{"formula": "C2 Ge1 Si2 Sn1", "sg": "P3m1, #156", "case": "neutral interstitial Cu, 24-atom cell", "xc": "PBEsol", "maximum host-atom displacement [Å]": 0.961}
{"formula": "Li5ScN2Te", "sg": "P4/mmm", "case": "neutral Li interstitial, 36-atom cell", "xc": "LDA", "maximum host-atom displacement [Å]": 0.991}
{"formula": "RbCu4S3", "sg": "P4/mmm", "case": "neutral S interstitial, 32-atom cell", "xc": "PBEsol", "maximum host-atom displacement [Å]": 0.975}
{"formula": "face-centered cubic aluminum", "case": "neutral interstitial N, 36-atom cell", "xc": "PBEsol", "maximum host-atom displacement [Å]": 0.122}
{"formula": "Al1 As2 Ga1", "sg": "Cm, #8", "case": "neutral interstitial H, 32-atom cell", "xc": "r2SCAN", "maximum host-atom displacement [Å]": 0.385}
{"formula": "Mo4 S3 Se5", "sg": "P3m1, #156", "case": "neutral native S interstitial, 36-atom cell", "xc": "r²SCAN+D3(BJ)", "maximum host-atom displacement [Å]": 1.514}
{"formula": "Al4 Mg1 O8 Zn1", "sg": "F-43m, #216", "case": "neutral interstitial Li, 28-atom cell", "xc": "PBEsol", "maximum host-atom displacement [Å]": 0.314}
{"formula": "Nb3 S4 Se4 Ta1", "sg": "P3m1, #156", "case": "neutral native S interstitial, 36-atom cell", "xc": "r²SCAN+D3(BJ)", "maximum host-atom displacement [Å]": 0.290}
{"formula": "silver chloride", "sg": "Immm, #71", "case": "neutral native Ag interstitial, under +3% of biaxial strain in the (110) plane, 32-atom cell", "xc": "PBE", "maximum host-atom displacement [Å]": 0.579}
{"formula": "Cd1 S4 Te1 Zn4", "sg": "Cm, #8", "case": "neutral interstitial Cu, 30-atom cell", "xc": "PBE", "maximum host-atom displacement [Å]": 0.194}
{"formula": "rock-salt cadmium sulfide", "sg": "Fm-3m, #225", "case": "neutral native Cd interstitial, 32-atom cell", "xc": "r2SCAN", "maximum host-atom displacement [Å]": 0.479}
{"formula": "cubic gallium phosphide", "case": "neutral native Ga interstitial, 32-atom cell", "xc": "PBE", "maximum host-atom displacement [Å]": 0.112}
{"formula": "Ba2 O6 Sn1 Zr1", "sg": "P4/mmm, #123", "case": "neutral native Sn interstitial, 30-atom cell", "xc": "PBEsol", "maximum host-atom displacement [Å]": 0.792}
{"formula": "Cu1 F8 Na4 Pd1", "sg": "P-1, #2", "case": "neutral F vacancy (site 3 of 4), 28-atom cell", "xc": "PBEsol", "maximum host-atom displacement [Å]": 0.756}
{"formula": "SrPd2AsP", "sg": "I4mm", "case": "neutral Sr interstitial, 25-atom cell", "xc": "r2SCAN", "maximum host-atom displacement [Å]": 2.505}
{"formula": "Zr2InC MAX phase", "case": "neutral interstitial B, 32-atom cell", "xc": "r2SCAN", "maximum host-atom displacement [Å]": 0.146}
{"formula": "ReO3-type aluminum fluoride", "case": "neutral native F interstitial, 32-atom cell", "xc": "r2SCAN", "maximum host-atom displacement [Å]": 0.029}
{"formula": "tin carbide", "sg": "I-4m2, #119", "case": "neutral interstitial H, under -1.5% of biaxial strain in the (001) plane, 32-atom cell", "xc": "PBEsol", "maximum host-atom displacement [Å]": 0.590}
{"formula": "Nb1 O6 Sr2 Ti1", "sg": "P4/mmm, #123", "case": "neutral interstitial C, 30-atom cell", "xc": "PBEsol", "maximum host-atom displacement [Å]": 0.821}
{"formula": "C1 Ge1 Si14", "sg": "P-4m2, #115", "case": "neutral interstitial O, 32-atom cell", "xc": "PBEsol", "maximum host-atom displacement [Å]": 0.454}
{"formula": "TiWAl6", "sg": "C2/m", "case": "neutral H interstitial, 24-atom cell", "xc": "PBE", "maximum host-atom displacement [Å]": 0.072}
{"formula": "tetragonal SiS2", "sg": "I-42d", "case": "neutral Si interstitial, 30-atom cell", "xc": "PBE", "maximum host-atom displacement [Å]": 1.007}
{"formula": "BaSrZn2Ge2", "sg": "P-6m2", "case": "neutral Ge interstitial, 24-atom cell", "xc": "PBE", "maximum host-atom displacement [Å]": 1.519}
{"formula": "orthorhombic platinum silicide", "sg": "Pnma, #62", "case": "neutral interstitial B, 32-atom cell", "xc": "PBEsol", "maximum host-atom displacement [Å]": 0.329}
{"formula": "ScInAlN3", "sg": "P3m1", "case": "neutral N interstitial, 24-atom cell", "xc": "PBEsol", "maximum host-atom displacement [Å]": 0.566}
{"formula": "Al1 As7 In6", "sg": "I-4m2, #119", "case": "neutral native As interstitial, 28-atom cell", "xc": "PBEsol", "maximum host-atom displacement [Å]": 0.966}
{"formula": "HfNCl", "sg": "R-3m", "case": "neutral N interstitial, under +1.6% of biaxial strain in the (0001) plane (on the ordered crystal's own axes), 24-atom cell", "xc": "PBE+D3(BJ)", "maximum host-atom displacement [Å]": 0.909}
{"formula": "Mo1 O12 W3", "sg": "Pmm2, #25", "case": "neutral interstitial H, 32-atom cell", "xc": "PBE", "remark": "doubtful: the cells may differ in a second way, such as a distortion that only some of them made, so their differences needn't come from the stated change", "maximum host-atom displacement [Å]": 0.130}
{"formula": "copper indium diselenide", "sg": "P-4m2, #115", "case": "neutral interstitial O, 32-atom cell", "xc": "r2SCAN", "maximum host-atom displacement [Å]": 0.490}
{"formula": "2H-silicon carbide", "sg": "P63mc, #186", "case": "neutral interstitial Li, under +1.5% of biaxial strain in the (0001) plane, 36-atom cell", "xc": "PBE", "maximum host-atom displacement [Å]": 0.104}
{"formula": "epsilon-Fe2N-type ditungsten carbide", "case": "neutral interstitial B, 27-atom cell", "xc": "PBE", "maximum host-atom displacement [Å]": 0.065}
{"formula": "Sc4InN5", "sg": "R-3m", "case": "neutral O interstitial, 30-atom cell", "xc": "PBE", "maximum host-atom displacement [Å]": 0.661}